1. Hf3TiO8 (I-42m): vdW-DF-cx volume 11 Å³ per atom